Computed values

Within CAM-B3LYP, CdSiPAs in I2_12_12_1 (cell parameters taken from MgSiPAs) is found to have a calculated Eg (direct) of 4.296 eV.